## orthorhombic FeSnPb (Ima2), opposite spins on successive (001) layers
DFT-PBEsol results
net magnetization: 0.0 μ_B/atom

## orthorhombic MnFe3PtCo (Pmm2)
DFT-r2SCAN results
net magnetization: 2.4 μ_B/atom

## orthorhombic MnNF (Pmn2_1)
DFT-PBEsol results
remark: doubtful: it relaxed to a cell whose proportions differ from the given one's by over 8%
net magnetization: 0.0 μ_B/atom

## tetragonal CrAl3 (I4/mmm), +2% axial strain in the [001] direction
DFT-HSE06 results
remark: not the ground state
net magnetization: 0.7 μ_B/atom

## tetragonal FePd4Ni4 (I4/mmm), ε_biax = +3% in the (110) plane
DFT-PBEsol results
net magnetization: 0.8 μ_B/atom

## Cd4MnSe4Te (I-4)
DFT-HSE06 results
net magnetization: 0.5 μ_B/atom

## monoclinic Sr2CoN2O8 (C2/m), 4 GPa
HLE16 results
net magnetization: 0.2 μ_B/atom

## tetragonal CdMnO3 (I4/mcm)
DFT-r2SCAN results
remark: not the ground state
net magnetization: 0.6 μ_B/atom

## rhombohedral CoPd5 (R32), ε_biax = -1% in the (0001) plane
PBEsol+SOC results
net magnetization: 0.6 μ_B/atom

## HgFe (P4/mmm)
LDA+SOC results
remark: not the ground state
net magnetization: 0.0 μ_B/atom

## tetragonal CrCu5As (P4/mmm)
WC results
remark: not the ground state
net magnetization: 0.5 μ_B/atom

## trigonal SrRuTeO6 (P312)
N12 results
net magnetization: 0.2 μ_B/atom